Simulation summary

crystal  case  method  remark  result
a free-standing (101) film of 6 cation layers cut from tetragonal (P42/nmc) Hf0.5Zr0.5O2  indexed on a 3.6 × 3.6 × 5.2 Å cell, Hf and Zr in alternate planes, bare, doped with 1 Y for Hf and 1 interstitial H per 45 Å² cell, dopants in the second cation layer  r2SCAN+rVV10  not checked against measurements; the doped film is only metastable  mean change on doping in the bond vectors of cation layer 1 (counted from the face near the dopants) 0.43 Å; mean change on doping in the bond vectors of cation layer 2 (counted from the face near the dopants) 0.36 Å; mean change on doping in the bond vectors of cation layer 3 (counted from the face near the dopants) 0.12 Å; mean change on doping in the bond vectors of cation layer 4 (counted from the face near the dopants) 0.04 Å; mean change on doping in the bond vectors of cation layer 5 (counted from the face near the dopants) 0.02 Å; mean change on doping in the bond vectors of cation layer 6 (counted from the face near the dopants) 0.02 Å
unsupported 6-cation-layer (100) slab cleaved from ferroelectric o-HfO₂ (Pca21)  polar axis c, 1×2 cell, bare, doped with 1 La for Hf and 1 F for O per 51 Å² cell, dopants in the outermost cation layer  r2SCAN+rVV10  not checked against measurements; the doped film is only metastable  mean change on doping in the bond vectors of cation layer 1 (counted from the face near the dopants) 0.33 Å; mean change on doping in the bond vectors of cation layer 2 (counted from the face near the dopants) 0.11 Å; mean change on doping in the bond vectors of cation layer 3 (counted from the face near the dopants) 0.02 Å; mean change on doping in the bond vectors of cation layer 4 (counted from the face near the dopants) 0.01 Å; mean change on doping in the bond vectors of cation layer 5 (counted from the face near the dopants) 0.01 Å; mean change on doping in the bond vectors of cation layer 6 (counted from the face near the dopants) 0.00 Å
freestanding anatase-phase (I41/amd) TiO₂ nanosheet with (101) faces and 6 cation layers  2×1 cell, bare, doped with 1 Sr for Ti and 1 O vacancy per 39 Å² cell, dopants in the middle layers  r2SCAN+rVV10  not checked against measurements  mean change on doping in the bond vectors of cation layer 1 (counted from the surface, mean of both faces) 0.03 Å; mean change on doping in the bond vectors of cation layer 2 (counted from the surface, mean of both faces) 0.09 Å; mean change on doping in the bond vectors of cation layer 3 (counted from the surface, mean of both faces) 0.54 Å
unsupported (-111) nanosheet comprising 6 cationic layers of m-HfO₂ (P21/c)  bare, doped with 1 Ta for Hf and 1 N for O per 44 Å² cell, dopants in the outermost cation layer  r2SCAN+rVV10  not checked against measurements  mean change on doping in the bond vectors of cation layer 1 (counted from the face near the dopants) 0.09 Å; mean change on doping in the bond vectors of cation layer 2 (counted from the face near the dopants) 0.05 Å; mean change on doping in the bond vectors of cation layer 3 (counted from the face near the dopants) 0.02 Å; mean change on doping in the bond vectors of cation layer 4 (counted from the face near the dopants) 0.01 Å; mean change on doping in the bond vectors of cation layer 5 (counted from the face near the dopants) 0.00 Å; mean change on doping in the bond vectors of cation layer 6 (counted from the face near the dopants) 0.00 Å
unsupported (-111) nanosheet comprising 6 cationic layers of m-Hf₀.₅Zr₀.₅O₂ (P21/c)  Hf and Zr in alternate planes, bare, doped with 1 Be for Hf and 1 O vacancy per 44 Å² cell, dopants in the outermost cation layer  r2SCAN+rVV10  not checked against measurements  mean change on doping in the bond vectors of cation layer 1 (counted from the face near the dopants) 0.64 Å; mean change on doping in the bond vectors of cation layer 2 (counted from the face near the dopants) 0.08 Å; mean change on doping in the bond vectors of cation layer 3 (counted from the face near the dopants) 0.03 Å; mean change on doping in the bond vectors of cation layer 4 (counted from the face near the dopants) 0.01 Å; mean change on doping in the bond vectors of cation layer 5 (counted from the face near the dopants) 0.01 Å; mean change on doping in the bond vectors of cation layer 6 (counted from the face near the dopants) 0.00 Å
unsupported (-111) nanosheet comprising 6 cationic layers of m-HfO₂ (P21/c)  bare, doped with 1 Ca for Hf and 1 O vacancy per 44 Å² cell, dopants in the second cation layer  r2SCAN+rVV10  not checked against measurements; includes a move of the O vacancy to the surface  mean change on doping in the bond vectors of cation layer 1 (counted from the face near the dopants) 0.82 Å; mean change on doping in the bond vectors of cation layer 2 (counted from the face near the dopants) 0.38 Å; mean change on doping in the bond vectors of cation layer 3 (counted from the face near the dopants) 0.14 Å; mean change on doping in the bond vectors of cation layer 4 (counted from the face near the dopants) 0.06 Å; mean change on doping in the bond vectors of cation layer 5 (counted from the face near the dopants) 0.03 Å; mean change on doping in the bond vectors of cation layer 6 (counted from the face near the dopants) 0.02 Å
freestanding anatase-phase (I41/amd) TiO₂ nanosheet with (101) faces and 6 cation layers  2×1 cell, bare, doped with 2 Sc for Ti and 1 O vacancy per 39 Å² cell, dopants in the second cation layer  r2SCAN+rVV10  not checked against measurements  mean change on doping in the bond vectors of cation layer 1 (counted from the face near the dopants) 0.34 Å; mean change on doping in the bond vectors of cation layer 2 (counted from the face near the dopants) 0.43 Å; mean change on doping in the bond vectors of cation layer 3 (counted from the face near the dopants) 0.11 Å; mean change on doping in the bond vectors of cation layer 4 (counted from the face near the dopants) 0.05 Å; mean change on doping in the bond vectors of cation layer 5 (counted from the face near the dopants) 0.02 Å; mean change on doping in the bond vectors of cation layer 6 (counted from the face near the dopants) 0.01 Å